Simulation summary

| compound | case | functional | remark | result |
|---|---|---|---|---|
| hydroxylated monoclinic HfO2(-111), with 2.3 terminal OH and 2.3 bridging OH per nm² | Cl atom (bonded to Ta, and to Hf of the surface; Cl-Ta 2.48 Å, Cl-surface Hf 2.62 Å) of intact adsorbed TaCl5, coverage 0.76 per nm² | r2SCAN ΔSCF on r2SCAN+rVV10 geometries | not checked against measurements; a bond of the surface opens | Cl 2p3/2 CLS relative to gas-phase TaCl$_5$ (Cl bonded to Ta, averaged over 5 atoms) -1.74 eV; ΔE$_{IS}$(Cl 2p3/2) relative to Cl bonded to Ta in gaseous TaCl$_5$, averaged over 5 such Cl atoms -0.66 eV; final-state (screening) contribution to the Cl 2p3/2 binding-energy shift relative to Cl bonded to Ta in gaseous TaCl$_5$, averaged over 5 such atoms -1.08 eV |
| adsorbate-free Ta (110) facet | Cl atom (in AlCl2; bonded to Al) of the adsorbed product of the step AlCl3 → AlCl2* + Cl*, coverage 0.81 per nm² | RPBE ΔSCF on r2SCAN+rVV10 geometries | not checked against measurements; the product may have lower forms; a charge-transfer final state, so the main line may lie higher | Cl 2p3/2 binding energy shift relative to Cl bonded to Al in gas-phase AlCl$_3$ (work function of the adsorbate-free surface added) -2.89 eV |
| clean anatase TiO$_2$(101) | Cl atom (bonded to H, and to Ti of the surface; donating an H bond to O) of intact adsorbed HCl, coverage 0.86 per nm² | PBEsol ΔSCF on r2SCAN+rVV10 geometries | not checked against measurements | E$_B$(Cl 2p3/2) − E$_B$(Cl 2p3/2, Cl bonded to H in HCl gas) -1.87 eV |
| Ir(111), with a quarter layer of O in fcc hollows (2×2) | Cl atom (bonded to W, and to Ir of the surface; Cl-W 2.58 Å, Cl-surface Ir 2.40 Å) of intact adsorbed WOCl4, coverage 0.98 per nm² | RPBE ΔSCF on r2SCAN+rVV10 geometries | not checked against measurements; partly dissociated, with a bond stretched by over 18%; at best metastable, as a reacted form is lower; a bond of the surface opens | Cl 2p3/2 binding energy shift relative to Cl bonded to W in gas-phase WOCl$_4$ (work function of the adsorbate-free surface added) -2.35 eV |
| adsorbate-free W (110) facet | Cl atom (bonded to 3 W of the surface) of the adsorbed product of the step SiCl4 → SiCl3* + Cl*, coverage 0.88 per nm² | PBEsol ΔSCF on r2SCAN+rVV10 geometries | not checked against measurements; the product may have lower forms | Cl 2p3/2 binding energy shift relative to Cl bonded to Si in gas-phase SiCl$_4$ (work function of the adsorbate-free surface added) -2.17 eV |
| hydroxylated hexagonal La$_2$O$_3$(0001) with a surface OH concentration of 10.0 × 10¹⁴ cm⁻² | Cl atom (bonded to Mo, and to La of the surface; accepting 2 H bonds from O) of intact adsorbed MoO2Cl2, coverage 0.83 per nm² | PBEsol ΔSCF on r2SCAN+rVV10 geometries | not checked against measurements; one of several forms of this termination; the surface is metastable, as it has a lower form; partly dissociated, with a bond stretched by over 18%; a bond of the surface opens; a little less sure, as it converged slowly | E$_B$(Cl 2p3/2) − E$_B$(Cl 2p3/2, Cl bonded to Mo in MoO$_2$Cl$_2$ gas) -4.66 eV |
| bare In0.5Ga0.5As(110) | Cl atom (bonded to Hf, and to In of the surface) of intact adsorbed HfCl4, coverage 0.69 per nm² | PBEsol ΔSCF on r2SCAN+rVV10 geometries | not checked against measurements; the alloy is an ordered stand-in | E$_B$(Cl 2p3/2) − E$_B$(Cl 2p3/2, Cl bonded to Hf in HfCl$_4$ gas) -1.96 eV |
| α-cristobalite SiO$_2$(101) slab with single (Q3) silanols at a coverage of 4.9 nm⁻² | Cl atom (bonded to W; one of 2 alike) of intact adsorbed WO2Cl2, coverage 0.61 per nm² | HSE06 ΔSCF on r2SCAN+rVV10 geometries | not checked against measurements | E$_B$(Cl 2p3/2) − E$_B$(Cl 2p3/2, Cl bonded to W in WO$_2$Cl$_2$ gas) -1.21 eV |
| bare NiSi (010) substrate (Pnma axes, b < a, c) | Cl atom (bonded to Ta, and to Ni of the surface; Cl-Ta 2.44 Å, Cl-surface Ni 2.31 Å) of intact adsorbed TaCl5, coverage 0.89 per nm² | RPBE ΔSCF on r2SCAN+rVV10 geometries | not checked against measurements; the thin slab distorts; the surface is metastable, as it has a lower form; at best metastable, as a reacted form is lower | ΔE$_B$(Cl 2p3/2) + Φ(adsorbate-free surface), relative to the average over 5 Cl bonded to Ta in gaseous TaCl$_5$ -2.50 eV |
| F-terminated amorphous Al$_2$O$_3$ (7.2 F nm⁻²) | Cl atom (bonded to Al of the surface) of reacted SiHCl3 (split into Cl2HSi (on O) and Cl (on Al)), coverage 0.90 per nm² | PBEsol ΔSCF on r2SCAN+rVV10 geometries | not checked against measurements; one small patch, and a learned potential made the glass; the surface is metastable, as it has a lower form; other products may be lower | E$_B$(Cl 2p3/2) − E$_B$(Cl 2p3/2, Cl bonded to Si in SiHCl$_3$ gas) -1.85 eV |
| adsorbate-free Cu (111) facet | Cl atom (in Cl3Mo; bonded to Mo, and to Cu of the surface; one of 2 alike) of the adsorbed product of the step MoCl4* → MoCl3* + Cl* (earlier: MoCl5 dissociates at its bond to Cl), coverage 1.14 per nm² | RPBE ΔSCF on r2SCAN+rVV10 geometries | not checked against measurements; the product may have lower forms | Cl 2p3/2 binding energy shift relative to Cl bonded to H in gas-phase HCl (work function of the adsorbate-free surface added) -4.29 eV |
| adsorbate-free Co (0001) facet | Cl atom (bonded to 3 Co of the surface) of reacted WOCl4 (split into Cl3OW (on Co) and Cl (on Co)), coverage 1.19 per nm² | RPBE ΔSCF on r2SCAN+rVV10 geometries | not checked against measurements; other products may be lower | Cl 2p3/2 binding energy shift relative to Cl bonded to W in gas-phase WOCl$_4$ (work function of the adsorbate-free surface added) -2.47 eV |